DFT results

At the GGA-PBEsol level, Sc4Te2Se (R-3m, #166) shows a formation energy of -1.09 eV atom⁻¹.